1. GaGe2Ni9 in P-3m1: PBEsol+SOC (remark: doubtful: it includes the strain energy of another functional's geometry) energy of mixing from Ni3Ge and Ni3Ga in the Pm-3m structure -0.560 meV/atom